According to LAK on r2SCAN geometries, an O atom (bonded to 2 In and 1 Zn at 1.95 to 2.16 Å) in amorphous multicomponent oxide with In, Ga and Zn cations in a mole ratio of 3:2:1 (pristine, quenched model 2) (remark: such values missed their lab check; a learned potential made the glass) has a ¹⁷O quadrupolar coupling constant C_Q of 3.02 MHz.

According to DFT-r2SCAN, an O atom (bonded to 1 In and 2 Zn; 3.48 Å from the defect) at an O vacancy (charge 0; the missing O was bonded to 3 In; nearest metals In at 1.6 Å, In at 2.0 Å, In at 2.2 Å, Ga at 3.0 Å and Zn at 3.2 Å) in amorphous In-Ga-Zn oxide (In:Ga:Zn = 4:2:3) (remark: such values missed their lab check; a learned potential made the glass) has a ¹⁷O quadrupolar coupling constant C_Q of 4.50 MHz and an electric-field-gradient (EFG) asymmetry η of 0.36.

At the DFT-r2SCAN level, an O atom (bonded to 1 In and 2 Ga; 3.46 Å from the defect) at an O vacancy holding one H (charge -1; as H on metal; the missing O was bonded to 2 In and 1 Ga; nearest metals Ga at 1.7 Å, In at 2.6 Å, Ga at 3.2 Å, Zn at 3.3 Å and In at 3.5 Å) in amorphous InGaZnO4 of low density (4.75 g/cm³) (remark: such values missed their lab check; a learned potential made the glass; it may ionize in a larger cell; metals trap two of the electrons, and in HSE06 such forms are almost never as stable as charge +1) shows a ¹⁷O quadrupolar coupling constant C_Q of 4.67 MHz and an electric-field-gradient (EFG) asymmetry η of 0.30.

At the HSE06 on r2SCAN geometries level, an O atom (bonded to 4 In; 3.01 Å from the defect) at an O vacancy (charge 0; the missing O was bonded to 2 In, 1 Ga and 1 Zn; nearest metals In at 1.4 Å, Ga at 1.7 Å, Zn at 2.5 Å, In at 2.5 Å and In at 3.7 Å) in amorphous In-Ga-Zn oxide (In:Ga:Zn = 3:1:1) (remark: such values missed their lab check; a learned potential made the glass) shows a ¹⁷O quadrupolar coupling constant C_Q of -1.68 MHz.

According to LAK on r2SCAN geometries, an O atom (bonded to 2 In and 1 Ga at 1.90 to 2.15 Å) in amorphous In-Ga-Zn oxide (In:Ga:Zn = 2:2:1) (defect-free, quenched sample 2) (remark: such values missed their lab check; a learned potential made the glass) has a ¹⁷O quadrupolar coupling constant C_Q of 4.37 MHz.

According to DFT-r2SCAN, an O atom (neighbours Ga at 1.92 Å (which has 4 O), Ga at 1.98 Å (4 O), Zn at 2.06 Å (4 O), Zn at 2.09 Å (4 O); 1.46 Å from the defect) at an O vacancy (charge +2; the missing O was bonded to 1 In, 1 Ga and 2 Zn; nearest metals Zn at 1.7 Å, Zn at 2.1 Å, Ga at 2.3 Å, In at 2.7 Å and Zn at 3.1 Å) in amorphous multicomponent oxide with In, Ga and Zn cations in a mole ratio of 1:1:4 (remark: such values missed their lab check; a learned potential made the glass) has a ¹⁷O quadrupolar coupling constant C_Q of 2.14 MHz and an electric-field-gradient (EFG) asymmetry η of 0.70.

According to LAK on r2SCAN geometries, an O atom (bonded to 2 In and 2 Zn; 2.83 Å from the defect) at an O vacancy (charge +2; the missing O was bonded to 2 In and 1 Zn; nearest metals Zn at 2.1 Å, In at 2.4 Å, In at 2.4 Å, Zn at 3.0 Å and In at 3.3 Å) in amorphous In-Ga-Zn oxide (In:Ga:Zn = 5:1:6) (remark: such values missed their lab check; a learned potential made the glass; includes a lasting rearrangement of the glass) has a ¹⁷O quadrupolar coupling constant C_Q of -2.66 MHz.

According to DFT-r2SCAN, an O atom (bonded to 1 In, 1 Ga and 2 Zn; 3.52 Å from the defect) at interstitial H (charge +1; as a hydroxyl; nearest metals Zn at 2.3 Å, Zn at 2.5 Å, Zn at 2.5 Å, In at 2.6 Å and In at 2.7 Å) in amorphous multicomponent oxide with In, Ga and Zn cations in a mole ratio of 3:1:2 (remark: such values missed their lab check; a learned potential made the glass; the sign means little, as η is near 1) has a ¹⁷O quadrupolar coupling constant C_Q of -2.62 MHz and an electric-field-gradient (EFG) asymmetry η of 0.95.

At the LAK on r2SCAN geometries level, an O atom (bonded to 1 Ga and 2 Zn; to 1 Ga and 3 Zn without the defect; 2.79 Å from the defect) at an O vacancy holding one H (charge -1; as H on metal; the missing O was bonded to 4 Zn; nearest metals Zn at 1.6 Å, Zn at 1.8 Å, Zn at 1.9 Å, Zn at 2.1 Å and Zn at 2.9 Å) in amorphous GaZnO_x (Ga/Zn = 1/2) (remark: such values missed their lab check; a learned potential made the glass; it may ionize in a larger cell; metals trap two of the electrons, and in HSE06 such forms are almost never as stable as charge +1) shows a ¹⁷O quadrupolar coupling constant C_Q of 4.00 MHz.

At the LAK on r2SCAN geometries level, an O atom (bonded to 2 In and 1 Zn at 1.92 to 2.18 Å) in amorphous In-Zn oxide (In:Zn = 1:1) (defect-free, quenched sample 2) (remark: such values missed their lab check; a learned potential made the glass) shows a ¹⁷O quadrupolar coupling constant C_Q of 4.19 MHz.

At the DFT-r2SCAN level, an O atom (bonded to 1 In and 3 Zn; 3.27 Å from the defect) at an O vacancy (charge +2; the missing O was bonded to 3 In and 1 Zn; nearest metals Zn at 1.7 Å, In at 2.6 Å, In at 2.7 Å, In at 2.8 Å and Zn at 3.2 Å) in amorphous InZnO_x (In/Zn = 1/3) (remark: such values missed their lab check; a learned potential made the glass; includes a lasting rearrangement of the glass) shows a ¹⁷O quadrupolar coupling constant C_Q of -2.49 MHz and an electric-field-gradient (EFG) asymmetry η of 0.44.

At the HSE06 on r2SCAN geometries level, an O atom (bonded to 1 In and 3 Zn; 2.72 Å from the defect) at an O vacancy (charge 0; the missing O was bonded to 2 In and 2 Zn; nearest metals Zn at 1.6 Å, In at 1.7 Å, In at 2.4 Å, Zn at 2.4 Å and Zn at 3.7 Å) in amorphous multicomponent oxide with In, Ga and Zn cations in a mole ratio of 2:1:3 (remark: such values missed their lab check; a learned potential made the glass) shows a ¹⁷O quadrupolar coupling constant C_Q of -2.45 MHz.

At the r2SCAN with semicore states level, an O atom (bonded to 3 In and 1 Zn at 2.09 to 2.30 Å) in amorphous multicomponent oxide with In, Ga and Zn cations in a mole ratio of 5:1:3 (pristine, quenched model 2) (remark: such values missed their lab check; a learned potential made the glass) shows a ¹⁷O quadrupolar coupling constant C_Q of 3.70 MHz.

According to LAK on r2SCAN geometries, an O atom (bonded to 2 In and 1 Ga; 2.78 Å from the defect) at interstitial H (charge +1; as a hydroxyl; nearest metals Ga at 2.3 Å, Zn at 2.5 Å, In at 2.7 Å, Ga at 2.7 Å and Zn at 2.8 Å) in amorphous multicomponent oxide with In, Ga and Zn cations in a mole ratio of 2:1:1 (remark: such values missed their lab check; a learned potential made the glass) has a ¹⁷O quadrupolar coupling constant C_Q of 4.98 MHz.

At the LAK on r2SCAN geometries level, an O atom (bonded to 3 Ga at 1.90 to 1.93 Å) (the lower in coupling of 2 such) in amorphous Ga2O3 (defect-free, quenched sample 2) (remark: such values missed their lab check; a learned potential made the glass) shows a ¹⁷O quadrupolar coupling constant C_Q of 5.51 MHz.

According to LAK on r2SCAN geometries, an O atom (bonded to 2 Ga and 1 Zn; to 1 In, 2 Ga and 1 Zn without the defect; 2.98 Å from the defect) at interstitial H (charge -1; as a hydroxyl; nearest metals Ga at 2.3 Å, Zn at 2.4 Å, Zn at 2.5 Å, Zn at 2.6 Å and Zn at 2.6 Å) in amorphous multicomponent oxide with In, Ga and Zn cations in a mole ratio of 1:3:6 (remark: such values missed their lab check; a learned potential made the glass; metals trap two of the electrons, and in HSE06 such forms are almost never as stable as charge +1; includes a lasting rearrangement of the glass) has a ¹⁷O quadrupolar coupling constant C_Q of 3.01 MHz.

At the LAK on r2SCAN geometries level, an O atom (bonded to 4 In at 2.12 to 2.24 Å) in amorphous multicomponent oxide with In, Ga and Zn cations in a mole ratio of 10:1:1 (pristine, quenched model 1) (remark: such values missed their lab check; a learned potential made the glass) shows a ¹⁷O quadrupolar coupling constant C_Q of -1.66 MHz.

According to r2SCAN with semicore states, an O atom (bonded to 4 Zn at 1.89 to 2.02 Å) in amorphous In-Zn oxide (In:Zn = 1:5) (defect-free, quenched sample 2) (remark: such values missed their lab check; a learned potential made the glass) has a ¹⁷O quadrupolar coupling constant C_Q of -1.49 MHz.

According to LAK on r2SCAN geometries, an O atom (bonded to 2 In and 2 Ga; 2.57 Å from the defect) at an O vacancy (charge 0; the missing O was bonded to 3 In and 1 Ga; nearest metals In at 1.3 Å, Ga at 2.0 Å, In at 2.4 Å, In at 2.5 Å and Zn at 3.1 Å) in amorphous multicomponent oxide with In, Ga and Zn cations in a mole ratio of 1:2:1 (remark: such values missed their lab check; a learned potential made the glass) has a ¹⁷O quadrupolar coupling constant C_Q of 1.75 MHz.

At the LAK on r2SCAN geometries level, an O atom (bonded to 3 In and 1 Zn at 2.07 to 2.20 Å) in amorphous In-Ga-Zn oxide (In:Ga:Zn = 2:1:2) (defect-free, quenched sample 3) (remark: such values missed their lab check; a learned potential made the glass) shows a ¹⁷O quadrupolar coupling constant C_Q of -1.98 MHz.

According to LAK on r2SCAN geometries, an O atom (bonded to 1 Ga and 2 Zn; 3.03 Å from the defect) at interstitial H (charge +1; as a hydroxyl; nearest metals Zn at 2.4 Å, Zn at 2.6 Å, Zn at 2.9 Å, In at 2.9 Å and In at 3.4 Å) in amorphous multicomponent oxide with In, Ga and Zn cations in a mole ratio of 1:1:2 (remark: such values missed their lab check; a learned potential made the glass) has a ¹⁷O quadrupolar coupling constant C_Q of 4.53 MHz.

According to DFT-r2SCAN, an O atom (bonded to 1 In and 2 Ga; 2.72 Å from the defect) at interstitial H (charge +1; as a hydroxyl; nearest metals Ga at 2.4 Å, In at 2.7 Å, Ga at 3.0 Å, Ga at 3.0 Å and In at 3.1 Å) in amorphous InGaO_x (In/Ga = 1/1) (remark: such values missed their lab check; a learned potential made the glass) has a ¹⁷O quadrupolar coupling constant C_Q of 5.75 MHz and an electric-field-gradient (EFG) asymmetry η of 0.24.

According to HSE06 on r2SCAN geometries, an O atom (bonded to 1 Ga and 3 Zn at 1.82 to 2.08 Å) in amorphous Ga-Zn oxide (Ga:Zn = 1:5) (defect-free, quenched sample 2) (remark: such values missed their lab check; a learned potential made the glass) has a ¹⁷O quadrupolar coupling constant C_Q of -2.82 MHz.